Simulation summary

PbSi₁₁ (P3m1, No. 156) was studied in DFT-PBE, where its electronic density of states near the Fermi level (within about 0.4 eV) equals 0.120 states/eV per atom.
Si₆C₄SnGe (P1, No. 1) was studied in PET-OMat-S (machine-learned potential), where its E_form equals 0.25 eV per atom.
Within hybrid DFT (HSE06), Hg₃Zn₃SeTe₅ (P3m1, No. 156) ((0001) plane strained biaxially by +1.5%, remaining dimensions unchanged) is found to have a computed minimum direct band gap of 0.504 eV.
Mg₂ZnO₃ (I4/mmm, No. 139) (biaxially strained by -0.75% in the (001) plane) was studied in SevenNet-0 (machine-learned potential), where its volume equals 9.7 A^3/atom.
Within MACE-MPA-0 (machine-learned potential), Ni₄GeSi₃ (Amm2, No. 38) is found to have a volume of 12.0 A^3/atom.
Ba₄Co₂In₂O₉ (Fmmm, No. 69) was studied in PBE+U, where its a equals 8.441 Å, its cell length b equals 8.610 Å and its c-axis lattice parameter equals 16.00 Å.
Within DFT (r2SCAN), RuNi3Si4 (R3) is found to have an electronic density of states near the Fermi level (within about 0.2 eV) of 0.305 states/eV per atom.
KTaO₃ (Pm-3m, No. 221) (biaxially strained by +2.4% in the (111) plane) was studied in DFT-PBE (remark: without LO-TO splitting), where its maximum zone-center phonon frequency (no LO-TO splitting) equals 488 1/cm. Measurements on unstrained KTaO3 (cubic perovskite, Pm-3m) find a highest zone-centre phonon of 838 cm⁻¹ (232 K, infrared reflectance).
Within DFT (r2SCAN), rutile-type RuO₂ (biaxially strained by +2.4% in the (001) plane) is found to have an electronic density of states near the Fermi level (within about 0.2 eV) of 0.584 states/eV per atom.
Within DFT (r2SCAN), high-temperature Ru₂Ge₃ ((001) plane strained biaxially by +1.5%, remaining dimensions unchanged) is found to have a ⟨dNN⟩ of 2.438 Å, a shortest bond length from Ru to its first coordination sphere of 2.412 Å and a d_max from Ru to its first coordination shell of 2.728 Å.
Within rev-vdW-DF2, NbWTe₄ (P-6m2, No. 187) (biaxially strained by -3% in the (0001) plane) is found to have an electronic density of states near the Fermi level (within about 0.2 eV) of 0.714 states/eV per atom, a strain energy of 21.84 meV atom⁻¹ and an average in-plane stress (σxx + σyy)/2 (tensile > 0) of -4.259 GPa.
Within DFT-PBEsol, a sheet of SnO₂ is found to have an ionization potential of 8.41 eV.
WMoN2 (Pmc21) (-3% biaxial strain in the (100) plane) was studied in DFT-PBE, where its electronic density of states near the Fermi level (within about 0.2 eV) equals 0.352 states/eV per atom.
Within DFT-PBEsol, LuTaO4 (Pmn21) is found to have a minimum optical phonon frequency ω_min at the Γ point (imaginary modes negative) of 17.86 1/cm.
SnFeGe (Ima2, No. 46) (AFM stacking of FM (110) layers) was studied in DFT (r2SCAN) (remark: doubtful: it includes the strain energy of another functional's geometry), where its E − EFM (reference started ferromagnetic) equals 153.9 meV per Fe atom.
Within DFT-PBE, ZnNiSb2 (P-3m1) is found to have an E_form of -0.14 eV per atom.